First-principles data

We ran r²SCAN on cubic ordered Zn4As2.5P0.5 (space group No. 216) and found that its volume per atom is 20 A^3/atom.
We ran r2SCAN+U+rVV10 on monoclinic C2H6FeO6 (space group No. 14) and found that its volume per atom is 9 A^3/atom.
We ran r2SCAN+rVV10 on triclinic C18H14Br4 (space group No. 2) and found that its volume per atom is 12 A^3/atom.
When tetragonal Ta4Co5Sb5 (space group No. 82) is calculated with r²SCAN, the volume per atom is 18 A^3/atom.
We ran r²SCAN on tetragonal Y2MgAu4In (space group No. 123) and found that its volume per atom is 21 A^3/atom.
When hexagonal LaNiSb (space group No. 187) is calculated with r²SCAN, the volume per atom is 24 A^3/atom.
When orthorhombic Nb3WMo8 (space group No. 71) is calculated with r²SCAN, the volume per atom is 16 A^3/atom.
When tetragonal Sc2RhSi2 (space group No. 127) is calculated with r²SCAN, the volume per atom is 17 A^3/atom.
We ran r²SCAN on NiRhPd (space group I4mm) and found that its volume per atom is 13 A^3/atom.
We ran r2SCAN+rVV10 on orthorhombic RbCuPaS3 (space group No. 63) and found that its volume per atom is 25 A^3/atom.
We ran r²SCAN on orthorhombic Ag2TaNbO6 (space group No. 18) and found that its volume per atom is 12 A^3/atom.
When monoclinic La4Rh (space group No. 6) is calculated with r²SCAN, the volume per atom is 33 A^3/atom.